Boltzmann equation in PET-OMat, on a structure that the potential relaxed and DFT didn't predicts that Lu3VO6 [Ia-3] (temperature: 300) has a mean lattice thermal conductivity at 300 K by the Boltzmann equation in a learned potential of 3.11 W/(m K), a lattice thermal conductivity in its best direction at 300 K by the Boltzmann equation in a learned potential of 3.11 W/(m K), a lattice thermal conductivity in its worst direction at 300 K by the Boltzmann equation in a learned potential of 3.11 W/(m K), a ratio of the best direction's lattice thermal conductivity to the worst's at 300 K by the Boltzmann equation in a learned potential of 1.00, a mean lattice thermal conductivity with one isotope of each element at 300 K by the Boltzmann equation in a learned potential of 3.11 W/(m K) and a mean width of the phonons, as a share of their frequency, at 300 K by the Boltzmann equation in a learned potential of 3.37 %. Boltzmann equation in PET-MAD, on a structure that the potential relaxed and DFT didn't predicts that FeAs2 [Pnnm] (temperature: 300, grain: 50) has a mean lattice thermal conductivity at 300 K by the Boltzmann equation in a learned potential of 35.54 W/(m K), a lattice thermal conductivity in its best direction at 300 K by the Boltzmann equation in a learned potential of 39.31 W/(m K), a lattice thermal conductivity in its worst direction at 300 K by the Boltzmann equation in a learned potential of 32.02 W/(m K), a ratio of the best direction's lattice thermal conductivity to the worst's at 300 K by the Boltzmann equation in a learned potential of 1.23, a mean lattice thermal conductivity with one isotope of each element at 300 K by the Boltzmann equation in a learned potential of 35.75 W/(m K) and a mean width of the phonons, as a share of their frequency, at 300 K by the Boltzmann equation in a learned potential of 0.32 %. Boltzmann equation in PET-MAD, on a structure that the potential relaxed and DFT didn't predicts that CuPt3BS5 [P2221] (temperature: 300) has a mean lattice thermal conductivity at 300 K by the Boltzmann equation in a learned potential of 16.78 W/(m K), a mean lattice thermal conductivity with one isotope of each element at 300 K by the Boltzmann equation in a learned potential of 17.36 W/(m K), a mean width of the phonons, as a share of their frequency, at 300 K by the Boltzmann equation in a learned potential of 0.83 %, a share of the lattice thermal conductivity that is tunnelling between modes at 300 K by the Boltzmann equation in a learned potential of 1.86 %, a share of the heat-carrying phonons' scattering that is by four-phonon collisions at 300 K by the Boltzmann equation in a learned potential of 8.0 % and a free path beyond which half of the heat is carried at 300 K by the Boltzmann equation in a learned potential of 151.2 nm. Boltzmann equation in PET-MAD, on a structure that the potential relaxed and DFT didn't gives Cu3TaTe4 (copper tantalum telluride) [P-43m] (temperature: 300) a mean lattice thermal conductivity at 300 K by the Boltzmann equation in a learned potential of 5.79 W/(m K), a lattice thermal conductivity in its best direction at 300 K by the Boltzmann equation in a learned potential of 5.79 W/(m K), a lattice thermal conductivity in its worst direction at 300 K by the Boltzmann equation in a learned potential of 5.79 W/(m K), a ratio of the best direction's lattice thermal conductivity to the worst's at 300 K by the Boltzmann equation in a learned potential of 1.00, a mean lattice thermal conductivity with one isotope of each element at 300 K by the Boltzmann equation in a learned potential of 5.87 W/(m K) and a mean width of the phonons, as a share of their frequency, at 300 K by the Boltzmann equation in a learned potential of 1.33 %. Boltzmann equation in PET-MAD, on a structure that the potential relaxed and DFT didn't gives LaWN3 (lanthanum tungsten nitride) [R3c] (temperature: 300) a mean lattice thermal conductivity at 300 K by the Boltzmann equation in a learned potential of 9.28 W/(m K), a lattice thermal conductivity in its best direction at 300 K by the Boltzmann equation in a learned potential of 9.72 W/(m K), a lattice thermal conductivity in its worst direction at 300 K by the Boltzmann equation in a learned potential of 8.39 W/(m K), a ratio of the best direction's lattice thermal conductivity to the worst's at 300 K by the Boltzmann equation in a learned potential of 1.16, a mean lattice thermal conductivity with one isotope of each element at 300 K by the Boltzmann equation in a learned potential of 9.30 W/(m K) and a mean width of the phonons, as a share of their frequency, at 300 K by the Boltzmann equation in a learned potential of 1.75 %. Boltzmann equation in PET-MAD, on a structure that the potential relaxed and DFT didn't predicts that LiGa3N3H [P3m1] (temperature: 300) has a mean lattice thermal conductivity at 300 K by the Boltzmann equation in a learned potential of 19.38 W/(m K), a mean lattice thermal conductivity with one isotope of each element at 300 K by the Boltzmann equation in a learned potential of 20.22 W/(m K), a mean width of the phonons, as a share of their frequency, at 300 K by the Boltzmann equation in a learned potential of 1.34 %, a share of the lattice thermal conductivity that is tunnelling between modes at 300 K by the Boltzmann equation in a learned potential of 0.85 %, a share of the heat-carrying phonons' scattering that is by four-phonon collisions at 300 K by the Boltzmann equation in a learned potential of 12.4 % and a free path beyond which half of the heat is carried at 300 K by the Boltzmann equation in a learned potential of 57.2 nm. Boltzmann equation in PET-MAD, on a structure that the potential relaxed and DFT didn't gives LuY3Al2O9 [P21/c] (temperature: 300) a mean lattice thermal conductivity at 300 K by the Boltzmann equation in a learned potential of 2.25 W/(m K), a lattice thermal conductivity in its best direction at 300 K by the Boltzmann equation in a learned potential of 2.77 W/(m K), a lattice thermal conductivity in its worst direction at 300 K by the Boltzmann equation in a learned potential of 1.91 W/(m K), a ratio of the best direction's lattice thermal conductivity to the worst's at 300 K by the Boltzmann equation in a learned potential of 1.45, a mean lattice thermal conductivity with one isotope of each element at 300 K by the Boltzmann equation in a learned potential of 2.25 W/(m K) and a mean width of the phonons, as a share of their frequency, at 300 K by the Boltzmann equation in a learned potential of 2.75 %. Boltzmann equation in PET-MAD, on a structure that the potential relaxed and DFT didn't predicts that K2MgV2O7 [P-421m] (temperature: 300) has a mean lattice thermal conductivity at 300 K by the Boltzmann equation in a learned potential of 1.03 W/(m K), a lattice thermal conductivity in its best direction at 300 K by the Boltzmann equation in a learned potential of 1.26 W/(m K), a lattice thermal conductivity in its worst direction at 300 K by the Boltzmann equation in a learned potential of 0.59 W/(m K), a ratio of the best direction's lattice thermal conductivity to the worst's at 300 K by the Boltzmann equation in a learned potential of 2.14, a mean lattice thermal conductivity with one isotope of each element at 300 K by the Boltzmann equation in a learned potential of 1.04 W/(m K) and a mean width of the phonons, as a share of their frequency, at 300 K by the Boltzmann equation in a learned potential of 7.49 %. Boltzmann equation in PET-MAD, on a structure that the potential relaxed and DFT didn't gives Ag3Cu3Cd3Sb4S12 [R3] (temperature: 300) a mean lattice thermal conductivity at 300 K by the Boltzmann equation in a learned potential of 0.49 W/(m K), a lattice thermal conductivity in its best direction at 300 K by the Boltzmann equation in a learned potential of 0.52 W/(m K), a lattice thermal conductivity in its worst direction at 300 K by the Boltzmann equation in a learned potential of 0.48 W/(m K), a ratio of the best direction's lattice thermal conductivity to the worst's at 300 K by the Boltzmann equation in a learned potential of 1.08, a mean lattice thermal conductivity with one isotope of each element at 300 K by the Boltzmann equation in a learned potential of 0.50 W/(m K) and a mean width of the phonons, as a share of their frequency, at 300 K by the Boltzmann equation in a learned potential of 5.04 %. Boltzmann equation in PET-OMat, on a structure that the potential relaxed and DFT didn't gives CaDy2Ta2WN6 [Cmcm] (temperature: 300) a mean lattice thermal conductivity at 300 K by the Boltzmann equation in a learned potential of 21.94 W/(m K), a lattice thermal conductivity in its best direction at 300 K by the Boltzmann equation in a learned potential of 25.78 W/(m K), a lattice thermal conductivity in its worst direction at 300 K by the Boltzmann equation in a learned potential of 18.36 W/(m K), a ratio of the best direction's lattice thermal conductivity to the worst's at 300 K by the Boltzmann equation in a learned potential of 1.40, a mean lattice thermal conductivity with one isotope of each element at 300 K by the Boltzmann equation in a learned potential of 22.93 W/(m K) and a mean width of the phonons, as a share of their frequency, at 300 K by the Boltzmann equation in a learned potential of 0.47 %. Boltzmann equation in PET-MAD, on a structure that the potential relaxed and DFT didn't predicts that Co2Sn3Te2Se [P-1] (temperature: 300) has a mean lattice thermal conductivity at 300 K by the Boltzmann equation in a learned potential of 4.85 W/(m K), a lattice thermal conductivity in its best direction at 300 K by the Boltzmann equation in a learned potential of 5.45 W/(m K), a lattice thermal conductivity in its worst direction at 300 K by the Boltzmann equation in a learned potential of 4.14 W/(m K), a ratio of the best direction's lattice thermal conductivity to the worst's at 300 K by the Boltzmann equation in a learned potential of 1.32, a mean lattice thermal conductivity with one isotope of each element at 300 K by the Boltzmann equation in a learned potential of 4.93 W/(m K) and a mean width of the phonons, as a share of their frequency, at 300 K by the Boltzmann equation in a learned potential of 0.83 %. Boltzmann equation in PET-OMat, on a structure that the potential relaxed and DFT didn't gives EuTa2WS6 [Amm2] (temperature: 300) a mean lattice thermal conductivity at 300 K by the Boltzmann equation in a learned potential of 12.25 W/(m K), a lattice thermal conductivity in its best direction at 300 K by the Boltzmann equation in a learned potential of 22.53 W/(m K), a lattice thermal conductivity in its worst direction at 300 K by the Boltzmann equation in a learned potential of 3.98 W/(m K), a ratio of the best direction's lattice thermal conductivity to the worst's at 300 K by the Boltzmann equation in a learned potential of 5.66, a mean lattice thermal conductivity with one isotope of each element at 300 K by the Boltzmann equation in a learned potential of 12.49 W/(m K) and a mean width of the phonons, as a share of their frequency, at 300 K by the Boltzmann equation in a learned potential of 0.36 %. Boltzmann equation in PET-MAD, on a structure that the potential relaxed and DFT didn't gives Sc10O6Se9 [P-1] (temperature: 300) a mean lattice thermal conductivity at 300 K by the Boltzmann equation in a learned potential of 2.56 W/(m K), a lattice thermal conductivity in its best direction at 300 K by the Boltzmann equation in a learned potential of 2.81 W/(m K), a lattice thermal conductivity in its worst direction at 300 K by the Boltzmann equation in a learned potential of 2.39 W/(m K), a ratio of the best direction's lattice thermal conductivity to the worst's at 300 K by the Boltzmann equation in a learned potential of 1.17, a mean lattice thermal conductivity with one isotope of each element at 300 K by the Boltzmann equation in a learned potential of 2.59 W/(m K) and a mean width of the phonons, as a share of their frequency, at 300 K by the Boltzmann equation in a learned potential of 2.20 %. Boltzmann equation in PET-MAD, on a structure that the potential relaxed and DFT didn't predicts that SrGeO3 (strontium germanate) [C2/c] (temperature: 300) has a mean lattice thermal conductivity at 300 K by the Boltzmann equation in a learned potential of 2.00 W/(m K), a lattice thermal conductivity in its best direction at 300 K by the Boltzmann equation in a learned potential of 2.38 W/(m K), a lattice thermal conductivity in its worst direction at 300 K by the Boltzmann equation in a learned potential of 1.78 W/(m K), a ratio of the best direction's lattice thermal conductivity to the worst's at 300 K by the Boltzmann equation in a learned potential of 1.34, a mean lattice thermal conductivity with one isotope of each element at 300 K by the Boltzmann equation in a learned potential of 2.00 W/(m K) and a mean width of the phonons, as a share of their frequency, at 300 K by the Boltzmann equation in a learned potential of 3.72 %. Boltzmann equation in PET-MAD, on a structure that the potential relaxed and DFT didn't gives TlBiCuGaO4 [P21/c] (temperature: 300) a mean lattice thermal conductivity at 300 K by the Boltzmann equation in a learned potential of 0.65 W/(m K), a lattice thermal conductivity in its best direction at 300 K by the Boltzmann equation in a learned potential of 0.94 W/(m K), a lattice thermal conductivity in its worst direction at 300 K by the Boltzmann equation in a learned potential of 0.32 W/(m K), a ratio of the best direction's lattice thermal conductivity to the worst's at 300 K by the Boltzmann equation in a learned potential of 2.97, a mean lattice thermal conductivity with one isotope of each element at 300 K by the Boltzmann equation in a learned potential of 0.65 W/(m K) and a mean width of the phonons, as a share of their frequency, at 300 K by the Boltzmann equation in a learned potential of 3.56 %. Boltzmann equation in PET-OMat, on a structure that the potential relaxed and DFT didn't predicts that Li3Ti4Ni4In3Pb [R3m] (temperature: 300) has a mean lattice thermal conductivity at 300 K by the Boltzmann equation in a learned potential of 4.59 W/(m K), a lattice thermal conductivity in its best direction at 300 K by the Boltzmann equation in a learned potential of 4.71 W/(m K), a lattice thermal conductivity in its worst direction at 300 K by the Boltzmann equation in a learned potential of 4.35 W/(m K), a ratio of the best direction's lattice thermal conductivity to the worst's at 300 K by the Boltzmann equation in a learned potential of 1.08, a mean lattice thermal conductivity with one isotope of each element at 300 K by the Boltzmann equation in a learned potential of 4.65 W/(m K) and a mean width of the phonons, as a share of their frequency, at 300 K by the Boltzmann equation in a learned potential of 0.97 %.